Calculated properties

Compound & Symmetry & Method & Remark & Magnetization M [Bohr magnetons per atom] \\
\hline
Sc$_2$Al$_4$C$_3$O$_3$ & P-6m2 & r2SCAN+rVV10 & - & 0.00 \\
Ac2Ge2O7 & Fd-3m & r2SCAN meta-GGA & - & 0.00 \\
magnesium tetraphosphide & C2/c & r2SCAN+rVV10 & - & 0.00 \\
Nb$_3$InN & Cmcm & r2SCAN meta-GGA & - & 0.00 \\
lead aluminate & Ama2 & r2SCAN meta-GGA & - & 0.00 \\
AgPbBiSe$_3$ & Imm2 & r2SCAN+rVV10 & - & 0.00 \\
Ta$_4$MoReN$_4$ & P4/mmm & r2SCAN meta-GGA & - & 0.00 \\
beryllium orthovanadate & P-4 & r2SCAN meta-GGA & - & 0.00 \\
K$_3$Ag$_2$ & C2/c & r2SCAN meta-GGA & - & 0.00 \\
CdAlSbSe & Pmn2$_1$ & r2SCAN+rVV10 & - & 0.00 \\
NiPd3O8 & P4332 & r2SCAN meta-GGA & - & 0.00 \\
Bi4Se2S & R-3m & r2SCAN+rVV10 & - & 0.00 \\
Al2SnTe & I-42d & r2SCAN meta-GGA & - & 0.00 \\
Na2PdV2O7 & C2/c & r2SCAN+rVV10 & - & 0.00 \\
ZnSc$_9$N$_{10}$ & R3m & r2SCAN meta-GGA & the magnetic order is undecided & 0.03 \\
NbWGeSi$_3$ & P4mm & r2SCAN meta-GGA & - & 0.00 \\
NbVO$_4$ & I4$_1$md & r2SCAN+U+rVV10 & - & 0.33 \\
KCdBr3 & R-3 & r2SCAN meta-GGA & - & 0.00 \\
LuVWO$_6$ & Pna2$_1$ & r2SCAN+U & - & 0.22 \\
TlScS$_2$ & P6$_3$/mmc & r2SCAN+rVV10 & - & 0.00 \\
HgGa$_2$Se$_2$ & P6$_3$/mmc & HSE06+D3 & - & 0.00 \\
RbZnBrCl$_2$ & Pnma & r2SCAN meta-GGA & - & 0.00 \\
Be9O6N2 & P63/mmc & DFT (PBEsol) & - & 0.00 \\
gallium orthovanadate & R-3 & r2SCAN+rVV10 & - & 0.00 \\
Sr$_8$Au$_3$Si$_{12}$ & Cmm2 & r2SCAN meta-GGA & - & 0.00 \\
Li$_2$Y$_2$MgHfZr$_3$N$_8$ & P3m1 & r2SCAN meta-GGA & - & 0.00 \\
CaZn2Ti2Ta2O12 & R-3 & HSE06 hybrid DFT & - & 0.00 \\
OsGe & Pnma & r2SCAN meta-GGA & - & 0.00 \\
benitoite-type barium zirconium trisilicate & - & r2SCAN meta-GGA & - & 0.00 \\
Ti$_5$B$_6$ & Cmmm & r2SCAN meta-GGA & - & 0.00 \\
K$_2$MgSn & P6$_3$/mmc & HSE06+D3 & - & 0.00 \\
NH4In4I5 & P-4 & r2SCAN+rVV10 & - & 0.00 \\